First-principles data

According to rev-vdW-DF2, the reaction Cu(hfac)(vtms)* → Cu(hfac)* + vtms* on Al-terminated θ-CuAl2(001) precovered with 1.6 hfac per nm² (1.83 nm² cell, hfac: hexafluoroacetylacetonate, vtms: vinyltrimethylsilane, SiC5H12) (remark: the surface itself rearranges; the layer rearranges into a higher form than its reference, and a lower one may exist; further bonds break past the saddle) has a copper-carbon distance in the activated complex (bond being broken) of 3.53 Å, a rigid-slab imaginary frequency at the first-order saddle point, given as a positive number of 63 1/cm, a q_ads(TS), net Bader charge of -2.64 e and a ΔZPE‡ (forward) of -0.05 eV.

According to DD-PBE0 on HSE06 geometries, the H-Si pair (H_i–Si_In) in InP (charge +1, spin 1/2, about C3v symmetry, nucleus: P with 4 In at 2.55 to 2.56 Å, 8.67 Å from the atom with the most spin, mean of 3 alike) (remark: this charge is never the stable one) has an integrated spin magnetization in the atom's Voronoi volume of 0.015 electrons.

At the r2SCAN with half a core hole level, an O atom (of a hydroxyl; neighbours Zn at 2.04 Å (which has 4 O), Zn at 2.05 Å (4 O), In at 2.14 Å (5 O); H at 0.979 Å; 0.98 Å from the defect) at interstitial H (charge +1; as a hydroxyl; nearest metals In at 2.5 Å, Zn at 2.5 Å, Zn at 2.6 Å, Zn at 2.8 Å and Zn at 2.8 Å) in amorphous In-Zn-O with In:Zn = 1:5 (1 eV broadening, energy scale calibrated to ZnO's measured peak) (remark: such values missed their lab check; a learned potential made the glass; includes a lasting rearrangement of the glass) shows an O K-edge absorption threshold (taken at a cross-section of 0.25 Mb) of 533.47 eV, a normalized first moment of the O K-edge XAS spectrum over 528–548 eV of 540.25 eV and a X-ray energy at which the O K-edge absorption has its only peak of 539.1 eV.

At the HISS + transition-state theory with a kT/h prefactor level, oxygen vacancy near the a-SiO2/a-InGaZnO4 interface (0.8 Å into the amorphous InGaZnO4 from interface 1, total charge +2, reaction: among the atoms of H in the O vacancy + H on a nearby anion, a step that breaks Zn-O, Zn-O, O-H and Si-H and forms Ga-O, Zn-O, Zn-O, O-H and Si-H) (remark: one path at one site in one model; a more direct path may be much lower; may include a change elsewhere in the stack; only one step of a longer route, starting from an intermediate; not checked against measurements) shows a common logarithm of the zero-point-corrected back-reaction rate in s⁻¹ at 125 °C of 1.8 and a common logarithm of the zero-point-corrected back-reaction rate in s⁻¹ at 400 °C of 6.6.

At the ωB97M-V/SMD//B3LYP-D4 level, the breaking of the Si-Ge bond in a cluster model of SiGe, Si(GeH3)(OH)2-GeH3, on reaction with OH⁻ in the aqueous phase (1 further explicit water, etchant at 1 mol/L, associative path) (remark: this method missed its lab check; with so few waters the separated reactants lie too high, so the etchant seems too reactive) shows an electronic energy of the reactant complex relative to the isolated reactants of -86.6 kJ/mol, an electronic energy of TS1 (Si–O bond formation and 2 H transfers) relative to the separated reactants of -34.0 kJ/mol, an electronic energy of intermediate 1 (adduct) referenced to the infinitely separated reactants of -86.4 kJ/mol, an electronic energy of TS2 (Si-Ge bond cleavage) relative to the separated reactants of -84.1 kJ/mol, an electronic energy of IM2 (bond cleaved, new group attached to the centre) with respect to the isolated reactants of -123.6 kJ/mol and an electronic energy change from the separated reactants to transition state 3 (hydrogen transfer) of -84.8 kJ/mol.

According to r2SCAN molecular dynamics, the Ga PKA in GaN (P63mc) (wurtzite structure, bonded to 4 N, 192-atom cell at 0 K, kicked about 3° off [000-1], 69° from pointing at a bonded neighbour, on a line that passes 0.2 Å from the N atom 3.2 Å ahead) (remark: not checked against measurements; from the kinematics of one head-on collision with a free atom) has a threshold H ion energy for any lasting displacement damage of 874 eV, a threshold He ion energy for any lasting displacement damage of 239 eV, a threshold B ion energy for any lasting displacement damage of 106 eV, a threshold F ion energy for any lasting displacement damage of 72.9 eV, a threshold Ar ion energy for any lasting displacement damage of 53.0 eV and a threshold As ion energy for any lasting displacement damage of 49.2 eV.

At the HSE06 on r2SCAN geometries level, ZnSe (F-43m) with Li replacing 3.12% of the Zn atoms (6.9×10²⁰ cm⁻³) (periodic array of neutral dopants, at the undoped r2SCAN lattice, no spin-orbit coupling) (remark: this method missed its lab check) shows a calculated Δ(EC − EV) of the pristine host with the same density p of jellium-compensated holes of -0.003 eV, an optical gap widening in a charged cell of the undoped host with as many holes and a uniform negative background of 0.280 eV, an optical effective mass of the undoped host with the same number of holes in a jellium background of 0.668 m_0 and an unscreened plasma frequency ħω_p (undoped host, same hole density, compensating jellium) of 1.19 eV.

According to optB88-vdW//rev-vdW-DF2, CpRu(CO)2(C2H5)(ads) → CpRu(CO)2(C2H4)(ads) + H(ads) on Ru(0001) at a C2H5 precoverage of 5.0 nm⁻² (1.59 nm² cell) (remark: the same calculation in rev-vdW-DF2 missed its lab check on clean surfaces' barriers; the layer rearranges into a higher form than its reference, and a lower one may exist; the search may have missed a lower arrangement of the layer; any barrier to entering the layer is left out) has a transition-state energy relative to the gas-phase reactant of -0.10 eV.

At the r2SCAN+rVV10 level, the band of the bend of SiH bonded to three Si (2 modes per cell) at the reacting site after the step SiH2Cl2(g) → SiHCl2* + H* (at an adatom and the nearest rest atom (bare Si and bare Si)) on clean, adatom-reconstructed silicon(111)-2×2 surface (1.5 nm² cell) (remark: the product may have lower forms) shows an intensity-weighted band centre (harmonic) of 627 1/cm and a harmonic frequency ω of the deuterated analog (D for H) of 467 1/cm.

At the PBEsol on HSE06 geometries level, the vacancy-S pair (VO–SO) in β-Ga2O3 (charge +1, spin 1/2, on the O site with 3 Ga at a mean 1.91 Å and the O site with 3 Ga at a mean 1.91 Å, about C1 symmetry, nucleus: S with 3 Ga at 2.19 to 2.37 Å, part of the defect, 2.78 Å from the atom with the most spin) (remark: this charge is never the stable one; the isotropic part lacks core polarization) shows an isotropic ³³S hyperfine constant of 58.0 MHz and a ³³S axial hyperfine coupling constant b (where A∥ = a + 2b) of 6.20 MHz.

According to r2SCAN meta-GGA, Au at the Si position (AuSi) in RhSi (Pnma) (remark: not checked against measurements) has a heat of solution of gold (references: bulk Au and bulk Si) of 3.36 eV.

At the r2SCAN molecular dynamics level, one impact of a neutral 25 eV Kr atom on (2×1) O overlayer of 0.5 ML coverage on Mo(110), O in threefold hollows (incident along the normal, on a line that passes 0.97 Å from Mo 0.1 Å below the top and 1.70 Å from Mo at the top, slab at 0 K, depths below the host's highest atom, negative above it) (remark: one trajectory, not a mean) shows a kinetic energy of the projectile at t = 54.9 fs of 1.76 eV, a kinetic energy of the projectile at t = 87.9 fs of 1.76 eV, a kinetic energy of the projectile at t = 114.9 fs of 2.42 eV, a kinetic energy of the projectile at t = 141.9 fs of 2.68 eV, a kinetic energy of the projectile at t = 189.9 fs of 2.73 eV and a kinetic energy of the projectile at t = 213.9 fs of 2.71 eV.

According to harmonic transition-state theory on optB88-vdW//rev-vdW-DF2, the splitting of surface-bound CH3N(CH3)CH2C(CH2)O into surface-bound CH3N(CH3)CHC(CH2)O and one hydrogen adatom on the nickel/silicon-terminated (010) face of NiSi (b the shortest axis, c the longest) (remark: the same calculation in rev-vdW-DF2 missed its lab check on barriers) has a 200 °C forward rate constant, log10(k/s⁻¹) of 8.8, a 300 °C forward rate constant, log10(k/s⁻¹) of 9.9, a 400 °C forward rate constant, log10(k/s⁻¹) of 10.6 and a log10 kb (s⁻¹ per site, unit coverages) at 300 °C of 4.0.

At the RPBE level, Ti migration along the Σ5 (210)[001] symmetric tilt grain boundary in fcc Ir (remark: the same calculation in r2SCAN missed its lab check) shows a segregation energy, E_seg, with respect to the most stable bulk site in Ir (negative for attraction) of -0.11 eV.

At the harmonic transition-state theory on RPBE//rev-vdW-DF2 level, SiH2I2* dissociation to SiH2I* + I* on the (112) face of Si-terminated tetragonal WSi2 carrying 4.0 N(CH3)2 per nm² (1.24 nm² cell) (remark: the barrier may be too high, as the path starts above the reactants' lowest state; the saddle has no imaginary mode on a rigid slab; the layer rearranges into a higher form than its reference, and a lower one may exist) shows a log10 kb (s⁻¹ per site, unit coverages) at 300 °C of -4.8 and a base-10 logarithm of the reaction probability per incident gas molecule at 300 °C, if not blocked by the layer of -26.4.

At the HSE06 on r2SCAN geometries level, a Zn atom (bonded to 5 O; 3.66 Å from the defect) at interstitial H (charge -1; as H on metal; nearest metals In at 1.8 Å, In at 2.1 Å, In at 2.8 Å, In at 3.1 Å and In at 3.2 Å) in amorphous In-Zn-O with In:Zn = 5:1 (remark: such values missed their lab check; a learned potential made the glass; usually not the lowest form at this charge; the sign means little, as η is near 1) shows a ⁶⁷Zn C_Q of 15.8 MHz.

According to DFT (PBEsol), the polar Pca2₁ phase of ZrO2 with 6.25 cat.% La and 6.25 cat.% Ta ((001) film at 0% biaxial strain, one quasi-random Zr28La2Ta2O64 cell, uniform polarization reversal with oxygen crossing the cation planes, through Pbcm) (remark: not checked against measurements) has a barrier height for polarization switching of 128.0 meV per formula unit, a reaction energy of polarization switching, E_final − E_initial, without dopant rearrangement of -0.7 meV per formula unit and a ½ΔP on switching, c-axis component of 67.8 μC cm⁻².

At the HSE06 on r2SCAN geometries level, a Zn atom (bonded to 4 O; 2.79 Å from the defect) at interstitial H (charge -1; as a hydroxyl; nearest metals Zn at 2.4 Å, Ga at 2.6 Å, Zn at 2.6 Å, Ga at 2.7 Å and Zn at 2.8 Å) in amorphous In-Ga-Zn oxide (In:Ga:Zn = 1:1:4) (remark: such values missed their lab check; a learned potential made the glass; the structure isn't a minimum in HSE06; it may ionize in a larger cell; metals trap two of the electrons, and in HSE06 such forms are almost never as stable as charge +1; includes a lasting rearrangement of the glass) shows a ⁶⁷Zn C_Q of 39.0 MHz.

At the ωB97M-V/SMD//B3LYP-D4 with no outer waters level, the aqueous conversion of [MoO(C6H5O7)(H2O)2] (distorted octahedral, doublet, ligand bound by 1 alcohol O and 2 carboxyl O, protonated at carboxyl O) to [MoO(C6H6O7)(OH)(H2O)] (octahedral, doublet, ligand bound by 1 alcohol OH and 2 carboxyl O, protonated at carboxyl O and coordinated alcohol O) (balanced by liquid water; ligand, in any protonation state: citrate) (remark: not checked against measurements) shows a standard ΔG at 25 °C of 0.2 kJ/mol.

At the r2SCAN+rVV10 level, the AcBbA BcCaB configuration of double-layer In2S3 (α-In2Se3 structure type, inner cations tetrahedral, outer cations octahedral) (under a vertical pressure of 2 GPa, sites lettered from the bottom, anions in capitals) (remark: not checked against measurements; a layer's own planes slip at some shifts, so it may keep its form only by symmetry) shows a VBM vs. upper vacuum level (at 0.29 of Γ→M) of -7.410 eV, a VBM weight on layer 1 from the bottom of 100 %, a VBM weight on layer 2 from the bottom of 0.00 %, an E_CBM at Γ w.r.t. the vacuum above the top surface of -6.015 eV, a projected weight of the lowest-energy conduction band state on layer 1 from the bottom of 46 % and a projected weight of the lowest-energy conduction band state on layer 2 from the bottom of 54 %.

According to LAK on r2SCAN geometries, an O atom (bonded to 1 In and 3 Zn; 3.75 Å from the defect) at an O vacancy (charge +2; the missing O was bonded to 1 In and 3 Zn; nearest metals Zn at 2.5 Å, In at 2.8 Å, Zn at 2.9 Å, Zn at 3.0 Å and Zn at 3.1 Å) in amorphous In-Zn-O with In:Zn = 1:2 (remark: such values missed their lab check; a learned potential made the glass) has a ¹⁷O C_Q of -1.88 MHz.

At the binary-encounter-Bethe (BEB) theory on G0W0 levels//ωB97X-D3(BJ) level, gaseous Co(CO)3(NO) (name: tricarbonyl(nitrosyl)cobalt) (remark: not checked against measurements; spin-contaminated) shows a maximum total EI cross section of 15.8 Å² and a peak position of the electron-impact ionization cross section of 102 eV.

At the r2SCAN meta-GGA level, near-interface Al_In in an a-Al2O3/a-In3GaZn2O8 stack (3.1 Å into the amorphous In3GaZn2O8 from interface 1, at a site bonded to 4 O) (remark: one site in one model; shallow levels aren't counted; includes a wider rearrangement of the stack) shows a stable charge state q for any EF in the a-In3GaZn2O8 gap of 0.00 e.

According to LAK on r2SCAN geometries, an O atom (bonded to 4 In at 2.12 to 2.24 Å) in a-In2O3 (defect-free, quenched sample 7) (remark: such values missed their lab check; a learned potential made the glass) has a ¹⁷O C_Q of -1.47 MHz.